P substituting for one Al atom at a depth of 2.4 Å in Al(111) by RPBE on rescaled rev-vdW-DF2 geometries (remark: the same calculation in rev-vdW-DF2 missed its lab check on pure metals) -> substitution energy E_sub with PH3 gas minus 3/2 H2 as the P reservoir and solid Al as the Al reservoir 0.62 eV, solute segregation energy (zero at the corresponding site 4.7 Å deep, negative where this site is more stable) -0.01 eV
S substituting for one Cu atom at a depth of 3.6 Å in Cu(100) by rev-vdW-DF2 (remark: this method missed its lab check on pure metals) -> E_sub (S from H2S(g) − H2(g), Cu to Cu(s)) 0.57 eV, solute segregation energy (zero at the corresponding site 5.4 Å deep, negative where this site is more stable) 0.09 eV
Cu in place of one Mo atom 2.5 Å below the Mo(111) surface by RPBE on rescaled rev-vdW-DF2 geometries (remark: the same calculation in rev-vdW-DF2 missed its lab check on pure metals) -> substitutional energy of Cu at the Mo site (μ_Cu and μ_Mo from the pure solids) 1.33 eV
Cl in place of one Rh atom 4.0 Å below the Rh(110) surface by r²SCAN+rVV10 on rescaled rev-vdW-DF2 geometries (remark: the same calculation in rev-vdW-DF2 missed its lab check on pure metals) -> energy to replace one rhodium atom with chlorine, referred to gaseous HCl less half a molecule of H2 and to solid rhodium 3.45 eV, solute segregation energy (zero at the corresponding site 5.2 Å deep, negative where this site is more stable) -0.01 eV
single Br-for-Si substitution 5.0 Å under the mixed Ni–Si termination of NiSi(010), crystal axes b, a, c in order of increasing length by RPBE on rescaled rev-vdW-DF2 geometries (remark: the same calculation in rev-vdW-DF2 missed its lab check on pure metals) -> energy to replace one silicon atom with bromine, referred to gaseous HBr less half a molecule of H2 and to solid silicon 3.74 eV
one P atom replacing one Al atom 5.7 Å under the Al-terminated (100) face of NiAl by RPBE on rescaled rev-vdW-DF2 geometries (remark: the same calculation in rev-vdW-DF2 missed its lab check on pure metals; the clean slab may be magnetic; run without spin, though it may be magnetic) -> substitution energy E_sub with PH3 gas minus 3/2 H2 as the P reservoir and solid Al as the Al reservoir 1.35 eV
Al/Ru-terminated RuAl(110) with one outermost Al atom replaced by Cu by r²SCAN+rVV10 on rescaled rev-vdW-DF2 geometries (remark: the same calculation in rev-vdW-DF2 missed its lab check on pure metals; the slab may have a lower magnetic state) -> substitutional energy of Cu at the Al site (μ_Cu and μ_Al from the pure solids) 2.21 eV, solute segregation energy (zero at the corresponding site 4.2 Å deep, negative where this site is more stable) -0.14 eV
one gallium atom incorporated on the nickel sublattice of NiSi2 at 3.8 Å below the silicon-terminated (111) face by BEEF-vdW on rescaled rev-vdW-DF2 geometries (remark: the same calculation in rev-vdW-DF2 missed its lab check on pure metals) -> E_f(Ga_Ni) vs. GaH3(g) − 3/2 H2(g) and FM solid Ni 1.88 eV
Pd in place of one Si atom in the top plane of the Si-terminated tetragonal MoSi2(112) surface by rev-vdW-DF2 (remark: this method missed its lab check on pure metals; metastable, as the impurity lies lower away from the site) -> substitutional energy of Pd at the Si site (μ_Pd and μ_Si from the pure solids) 0.35 eV, solute segregation energy (zero at the corresponding site 4.4 Å deep, negative where this site is more stable) -1.81 eV
substitutional F at the Co site 3.8 Å below the Co/Si-terminated CoSi2(110) surface, F shifts off the site during geometry optimization by BEEF-vdW on rescaled rev-vdW-DF2 geometries (remark: the same calculation in rev-vdW-DF2 missed its lab check on pure metals) -> formation energy of substitutional F on the Co site, with μ_F from gas-phase HF − ½ H2 and μ_Co from ferromagnetic bulk Co 2.52 eV
one O atom replacing one Si atom 5.3 Å under the Si-terminated (021) face of ZrSi2, axes c < a < b, O relaxes off the site by BEEF-vdW on rescaled rev-vdW-DF2 geometries (remark: the same calculation in rev-vdW-DF2 missed its lab check on pure metals) -> E_sub (O from H2O(g) − H2(g), Si to Si(s)) 1.96 eV
Cl in place of one Al atom in the top plane of the Al-terminated Al3Ti(110) surface, Cl relaxes off the site by r²SCAN+rVV10 on rescaled rev-vdW-DF2 geometries (remark: the same calculation in rev-vdW-DF2 missed its lab check on pure metals) -> energy to replace one aluminum atom with chlorine, referred to gaseous HCl less half a molecule of H2 and to solid aluminum -0.44 eV, solute segregation energy (zero at the corresponding site 5.4 Å deep, negative where this site is more stable) -2.97 eV
Cl substituting for one Ir atom 2.2 Å beneath the stepped Ir(211) surface, Cl shifts off the site during geometry optimization by rev-vdW-DF2 (remark: this method missed its lab check on pure metals; metastable, as the impurity lies over 1 eV lower away from the site) -> energy to replace one iridium atom with chlorine, referred to gaseous HCl less half a molecule of H2 and to solid iridium 4.37 eV, solute segregation energy (zero at the corresponding site 4.6 Å deep, negative where this site is more stable) -0.44 eV
Ga_Al defect 5.5 Å beneath the Al-terminated (110) surface of γ-TiAl, indices given with respect to the four-atom unit cell by RPBE on rescaled rev-vdW-DF2 geometries (remark: the same calculation in rev-vdW-DF2 missed its lab check on pure metals) -> substitution energy E_sub with GaH3 gas minus 3/2 H2 as the Ga reservoir and solid Al as the Al reservoir -1.25 eV
single W-for-Ru substitution in the uppermost atomic plane of Ru(10-10) by r²SCAN+rVV10 on rescaled rev-vdW-DF2 geometries (remark: the same calculation in rev-vdW-DF2 missed its lab check on pure metals) -> substitutional energy of W at the Ru site (μ_W and μ_Ru from the pure solids) -0.11 eV, solute segregation energy (zero at the corresponding site 4.6 Å deep, negative where this site is more stable) 0.10 eV
Ge in place of one Si atom in the top plane of the Ru/Si-terminated CsCl-type RuSi(110) surface by RPBE on rescaled rev-vdW-DF2 geometries (remark: the same calculation in rev-vdW-DF2 missed its lab check on pure metals) -> substitutional energy of Ge at the Si site (μ_Ge and μ_Si from the pure solids) 0.08 eV, solute segregation energy (zero at the corresponding site 4.2 Å deep, negative where this site is more stable) -0.90 eV
Sb in place of one Si atom 3.1 Å below the Si-terminated C54-TiSi2(111) surface, axes a < b < c by rev-vdW-DF2 (remark: this method missed its lab check on pure metals; the clean surface is partly reconstructed) -> substitution energy E_sub with SbH3 gas minus 3/2 H2 as the Sb reservoir and solid Si as the Si reservoir -0.33 eV, solute segregation energy (zero at the corresponding site 4.4 Å deep, negative where this site is more stable) -0.05 eV
substitutional Ti at a top-layer Si site of the Si-terminated tetragonal WSi2(112) surface by rev-vdW-DF2 (remark: this method missed its lab check on pure metals) -> substitutional energy of Ti at the Si site (μ_Ti and μ_Si from the pure solids) -0.08 eV, solute segregation energy (zero at the corresponding site 4.4 Å deep, negative where this site is more stable) -0.63 eV
Cl substituting for one W atom at a depth of 2.2 Å in W(110) by RPBE on rescaled rev-vdW-DF2 geometries (remark: the same calculation in rev-vdW-DF2 missed its lab check on pure metals) -> energy to replace one tungsten atom with chlorine, referred to gaseous HCl less half a molecule of H2 and to solid tungsten 5.25 eV, solute segregation energy (zero at the corresponding site 4.4 Å deep, negative where this site is more stable) -0.24 eV
one I atom replacing one Al atom 4.0 Å under the Al-terminated (110) face of Al3Ta by BEEF-vdW on rescaled rev-vdW-DF2 geometries (remark: the same calculation in rev-vdW-DF2 missed its lab check on pure metals) -> energy to replace one aluminum atom with iodine, referred to gaseous HI less half a molecule of H2 and to solid aluminum 4.81 eV
one Br atom replacing one Si atom 4.5 Å under the Si-terminated (011) face of IrSi, crystal axes b, a, c in order of increasing length by BEEF-vdW on rescaled rev-vdW-DF2 geometries (remark: the same calculation in rev-vdW-DF2 missed its lab check on pure metals; a whole plane shifted sideways, so it may depend on the slab's size) -> energy to replace one silicon atom with bromine, referred to gaseous HBr less half a molecule of H2 and to solid silicon 4.12 eV
substitutional C at the Co site 3.0 Å below the Co/Si-terminated CoSi(100) surface, C shifts off the site during geometry optimization by rev-vdW-DF2 (remark: this method missed its lab check on pure metals; the clean slab may be magnetic; metastable, as the impurity lies lower away from the site) -> C-for-Co replacement energy (reservoirs: gaseous CH4 minus 2 H2, ferromagnetic bulk Co) 4.48 eV
substitutional In at a top-layer Si site of the Si-terminated NbSi2(10-12) surface by BEEF-vdW on rescaled rev-vdW-DF2 geometries (remark: the same calculation in rev-vdW-DF2 missed its lab check on pure metals) -> substitution energy E_sub with InH3 gas minus 3/2 H2 as the In reservoir and solid Si as the Si reservoir -1.48 eV, solute segregation energy (zero at the corresponding site 4.1 Å deep, negative where this site is more stable) -1.54 eV